Computed values

formula, system, theory, remark, lower limit of log10 of the uptake rate on Cu(111) over that on chlorinated Si3N4 (150 °C), lower limit of log10 of the uptake rate on Cu(111) over that on chlorinated Si3N4 (250 °C), lower limit of log10 of the uptake rate on Cu(111) over that on chlorinated Si3N4 (350 °C), upper limit of log10 of the uptake rate on Cu(111) over that on chlorinated Si3N4 (150 °C), upper limit of log10 of the uptake rate on Cu(111) over that on chlorinated Si3N4 (250 °C), upper limit of log10 of the uptake rate on Cu(111) over that on chlorinated Si3N4 (350 °C)
bare Cu(111) versus β-Si3N4(0001) with 6.0 Cl and 6.0 NH per nm², "initial uptake of HfCl4 with no inhibitor, under 10 Pa of precursor", transition-state theory on rev-vdW-DF2//r²SCAN+rVV10 (no better than guessing on published processes), "this method missed its lab check on sticking probabilities; first steps on ideal surfaces, not a film's selectivity; the limits are for a further step that takes 1 s or no time; this approach missed its lab check on selectivity; uptake on chlorinated Si3N4 may be too low", 35.4, 26.4, 20.3, 44.2, 36.6, 31.3